Task: estimate the r2SCAN+rVV10 result for a gain peak (mostly the N-C stretch of CH3 bonded to N; the lower in wavenumber of 2 such) in the infrared difference spectrum (after less before, reacting groups only, field normal to the surface, 20 cm-1 line width) of the step O-H* + Hf(NEtMe)4 → O-Hf(NEtMe)3* + HNEtMe on a-SiO2 with 4.1 surface OH sites per nm² (1.5 nm² cell) (remark: such values missed their lab check in r2SCAN+rVV10; one small patch, and a learned potential made the glass; the product may have lower forms).
Answer: harmonic wavenumber 1123 cm-1

Task: estimate the PBEsol on HSE06 geometries result for a substitutional Zn impurity at the Ga site paired with a substitutional Mn impurity at the Ga site in wurtzite GaN [P63mc] (charge 0, spin 3/2, about Cs symmetry, nucleus: Ga with 4 N at 1.94 to 1.95 Å, 3.22 Å from the atom with the most spin, mean of 2 alike) (remark: the isotropic part lacks core polarization).
Answer: isotropic ⁶⁹Ga hyperfine coupling a 25.5 MHz and axial ⁶⁹Ga hyperfine coupling b (A∥ = a + 2b) 1.89 MHz